Task: estimate the TM result for Ni12ZnSb3 in P4/mmm (remark: doubtful: it includes the strain energy of another functional's geometry).
Answer: formation energy from the elements -0.23 eV per atom

Q: What does r2SCAN meta-GGA give for FrSnTe3 in P-1?
A: The formation energy from the elements is -0.58 eV per atom.

Q: What does HSE06 hybrid DFT give for ordered Mg0.75Zn0.25O in Imm2?
A: The formation energy from the elements is -2.43 eV per atom.

Task: estimate the r2SCAN meta-GGA result for ordered Ba0.25Sr0.25Ca0.5ZnSn in C2/m (remark: doubtful: it relaxed to a cell whose proportions differ from the given one's by over 8%).
Answer: formation energy from the elements -0.60 eV per atom

Q: What does r2SCAN+D3(BJ) give for ordered Al2Se2.5S0.5 in Cm?
A: The formation energy from the elements is -1.03 eV per atom.

Q: What does HSE06 hybrid DFT give for Hf3Zr3GaBi2 in P-62m?
A: The formation energy from the elements is -0.51 eV per atom.

Q: What does SevenNet-l3i5 (machine-learned potential) give for Sc2Ir in Fd-3m?
A: The formation energy from the elements is -0.77 eV per atom.

Task: estimate the PET-OMat-S (machine-learned potential) result for ZnCd3Si4As8 in C2.
Answer: formation energy from the elements -0.12 eV per atom

Task: estimate the mBEEF result for Ti3RhCo8 in P2/m (remark: doubtful: it includes the strain energy of another functional's geometry).
Answer: formation energy from the elements -0.34 eV per atom

Task: estimate the DFT-LDA result for VCu2 in P6/mmm (remark: doubtful: it includes the strain energy of another functional's geometry).
Answer: formation energy from the elements 0.07 eV per atom

Q: What does r2SCAN meta-GGA give for Mg2Rh3Ge2 in R-3m?
A: The formation energy from the elements is -0.57 eV per atom.

Q: What does r2SCAN+SOC give for Sc2Cu2Bi in P4/mbm (remark: doubtful: it includes the strain energy of another functional's geometry)?
A: The formation energy from the elements is -0.37 eV per atom.

As measured, USb (Fm-3m) has a formation enthalpy of -139 kJ/mol (298.15 K, direct reaction calorimetry).
Task: estimate the MACE-MPA-0 (machine-learned potential) result for USb in Fm-3m.
Answer: formation energy from the elements -0.14 eV per atom

Task: estimate the r2SCAN meta-GGA result for LuPo in Fm-3m.
Answer: formation energy from the elements -0.82 eV per atom

Task: estimate the HSE06 hybrid DFT result for Sc5Co in C2/m (remark: doubtful: it includes the strain energy of another functional's geometry).
Answer: formation energy from the elements -0.03 eV per atom

Q: What does HSE06 hybrid DFT give for BaCu2In in R-3m (remark: doubtful: it includes the strain energy of another functional's geometry)?
A: The formation energy from the elements is -0.22 eV per atom.